Computed values

Cd2P2Se6 (cadmium phosphorus triselenide) [C2/m]; r²SCAN+rVV10; volume: 25.2 Å³/atom
Ba5Bi2OS [P4/mmm]; r²SCAN+rVV10; volume: 36.9 Å³/atom
Na2PTe3 [C2/m]; r²SCAN+rVV10; volume: 31.8 Å³/atom
Ca2S [R-3m]; r²SCAN+rVV10; volume: 29.6 Å³/atom
Na2BiGaBr6 [R3]; r²SCAN+rVV10; volume: 31.7 Å³/atom
ZnFeRhO4 [Imma]; r²SCAN+U; volume: 10.9 Å³/atom
Hf4FeNiP2 [Pm]; r2SCAN; volume: 16.3 Å³/atom
Fe12Ge3As2 [R32]; r2SCAN; volume: 13.0 Å³/atom
RbMo2PoO8 [C2/c]; r2SCAN; volume: 13.5 Å³/atom
La2Ni3AuSi4 [P-4m2]; r2SCAN; volume: 16.9 Å³/atom
KGeF3 [P21/m]; r²SCAN+rVV10; volume: 17.6 Å³/atom
TaVCo2 [P4/mmm]; r2SCAN; volume: 13.3 Å³/atom
AcCoGeH [P4/nmm]; r2SCAN; volume: 18.1 Å³/atom
BeVF4 [Cmcm]; r²SCAN+U; volume: 11.4 Å³/atom
KHgMnCl5 [C2/c]; r²SCAN+U+rVV10; volume: 27.6 Å³/atom
K2CaMgF6 [P4/mmm]; r2SCAN; volume: 14.8 Å³/atom
KAgCeF6 [P-3]; r2SCAN; volume: 14.9 Å³/atom
Hf6CuC4 [Cmcm]; r2SCAN; volume: 14.3 Å³/atom
MgMn6O12 [Cc]; r²SCAN+U; volume: 10.4 Å³/atom
Ba2Sc2Mg15 [R-3m]; r2SCAN; volume: 27.0 Å³/atom
CsNaMnCl4 [P21/m]; r²SCAN+U+rVV10; volume: 29.3 Å³/atom
LaNi4Ir [Cmmm]; r2SCAN; volume: 14.7 Å³/atom
Y2NpO6 [P42/mnm]; r2SCAN; volume: 14.6 Å³/atom
Cs3Nd2TbTe6 [C2/m]; r²SCAN+rVV10; volume: 40.4 Å³/atom
Ta4W5 [P-3m1]; r2SCAN; volume: 16.7 Å³/atom
Y2RuPdGa4 [Amm2]; r2SCAN; volume: 18.3 Å³/atom
NaCaFe2Si4O12 [P1]; r²SCAN+U; volume: 11.0 Å³/atom
Ti3GaB4 [Pmmm]; r2SCAN; volume: 10.2 Å³/atom
MgRuPdSn [F-43m]; r2SCAN; volume: 15.9 Å³/atom
ZrGaAl6 [Cmmm]; r2SCAN; volume: 16.9 Å³/atom
Pd6AuBi [Fm-3m]; r2SCAN; volume: 16.3 Å³/atom
Mg2CoIrP2 [Ibam]; r2SCAN; volume: 14.9 Å³/atom